With LDA, we obtain for a tetragonal TiMoSn(110) slab (I4/mmm) (8.9-Å-thick slab) a calculated E_g of 0.00 eV.
With HSE06, we obtain for tetragonal ordered Ta0.5Nb0.5Mo (P4/mmm) a calculated E_g of 0.00 eV.
With HSE06, we obtain for a monoclinic CdSnAsSb(010) slab (Cc) (9.0-Å-thick slab) a calculated E_g of 1.03 eV.
With PBEsol+D3(BJ), we obtain for Sr2GeO4 (Fddd) a calculated E_g of 3.47 eV.
With PBEsol+DMFT, we obtain for a (110) film of Co2Pt (thickness ≈ 7 Å, indexed as {100} in the underlying cubic cell, Rh substituted for the outermost Co) a calculated E_g of 0.00 eV.
With r2SCAN, we obtain for a monoclinic Zn2Ge3O8(100) slab (C2/m) (9.6-Å-thick slab) a calculated E_g of 3.32 eV.
Calculations on tetragonal Y5RuCu4 (P4/mmm) with rev-vdW-DF2 yield a calculated E_g of 0.00 eV.
With GW (G0W0@r²SCAN), we obtain for cubic cadmium hexafluorozirconate (Fm-3m) a calculated E_g of 9.64 eV.